Computed values

Calculations on Al3InP3As (P3m1) (cell parameters taken from InAl3P3Sb) with PBEsol (remark: without LO-TO splitting) yield a highest optical phonon frequency at Γ of 415 1/cm.
Calculations on Mo2N (dimolybdenum nitride) (I41/amd) with PET-OMat-S (machine-learned potential) (remark: without LO-TO splitting) yield a highest optical phonon frequency at Γ of 502 1/cm.
With PET-MAD-S 1.6 (machine-learned potential), we obtain for Ga3In3Sc2N8 (P3m1) (remark: without LO-TO splitting) a highest optical phonon frequency at Γ of 691 1/cm.
Calculations on ordered HfSe0.5S0.5 (Imma) with PET-OMat-S (machine-learned potential) (remark: without LO-TO splitting) yield a highest optical phonon frequency at Γ of 295 1/cm.
Calculations on Al4CuCaGe2 (R-3m) with PET-OMat-S (machine-learned potential) (remark: without LO-TO splitting) yield a highest optical phonon frequency at Γ of 293 1/cm.
Calculations on TiZr2Se3Te3 (P3m1) with r2SCAN+rVV10 (remark: without LO-TO splitting) yield a highest optical phonon frequency at Γ of 265 1/cm.
Calculations on D022 Ni3Ta (I4/mmm) with PBEsol (remark: without LO-TO splitting) yield a highest optical phonon frequency at Γ of 254 1/cm.
Calculations on BaNaSeF (P4/nmm) with PBEsol (remark: without LO-TO splitting) yield a highest optical phonon frequency at Γ of 286 1/cm.
With r2SCAN, we obtain for MgRb4P2 (R-3m) (cell parameters taken from Rb4CdP2) (remark: without LO-TO splitting) a highest optical phonon frequency at Γ of 474 1/cm.
With optB88-vdW, we obtain for Sc3C2 (P-3m1) (remark: without LO-TO splitting) a highest optical phonon frequency at Γ of 595 1/cm.
Calculations on POFCl2 (P21/c) (external pressure of 8 GPa) with HSE06+D3(BJ) (remark: without LO-TO splitting) yield a highest optical phonon frequency at Γ of 1364 1/cm.
Calculations on PbIn2CdAs4 (I-42m) with PET-OMAD-S (machine-learned potential) (remark: without LO-TO splitting) yield a highest optical phonon frequency at Γ of 217 1/cm.
Calculations on AlCo7 (Fm-3m) (+1.5% uniaxial strain parallel to [001]) with HSE06 (remark: without LO-TO splitting) yield a highest optical phonon frequency at Γ of 348 1/cm.
With MACE-MPA-0 (machine-learned potential), we obtain for AgCuSrSiSSe3 (P1) (cell parameters taken from SrCuAgGeSSe3) (remark: without LO-TO splitting) a highest optical phonon frequency at Γ of 429 1/cm.
With r2SCAN, we obtain for SnCu3 (P63/mmc) ((11-20) plane strained biaxially by +1.5%) (remark: without LO-TO splitting) a highest optical phonon frequency at Γ of 212 1/cm.
With PBEsol, we obtain for MgPd2Pt2 (Immm) (cell parameters taken from Pt2Pd2Zn) (remark: without LO-TO splitting) a highest optical phonon frequency at Γ of 309 1/cm.